First-principles data

Calculations on the (100) surface of Sb2Te3 in Immm (8.6 Å film) with GGA-PBEsol (remark: doubtful: the cells may differ in a second way, such as a distortion that only some of them made, so their differences needn't come from the stated change) yield a mean nearest-neighbor separation of 2.936 Å, a film thickness t from the outermost nuclear positions of 7.304 Å and a minimum interatomic distance of 2.801 Å. With GGA-PBEsol, we obtain for CdI2-type rhodium ditelluride(11-20) (9.8 Å film) a mean nearest-neighbor separation of 2.561 Å, a film thickness t from the outermost nuclear positions of 7.688 Å and a minimum interatomic distance of 2.520 Å. Calculations on ordered Zr0.5Ti0.5N(110) in P4/mmm (6.6 Å film) with GGA-PBEsol yield a mean nearest-neighbor separation of 2.132 Å, a film thickness t from the outermost nuclear positions of 4.592 Å and a minimum interatomic distance of 1.996 Å. Calculations on a 2D slab of InSbTe2Se with GGA-PBE yield a mean nearest-neighbor separation of 2.877 Å, a separation of the outermost nuclei along the surface normal of 7.299 Å, a cell parameter a of 4.262 Å, a b-axis length of 7.179 Å, a mean interatomic distance between tellurium and its 3 nearest neighbouring atoms of 3.037 Å and a mean interatomic distance between selenium and its 3 nearest neighbouring atoms of 2.792 Å.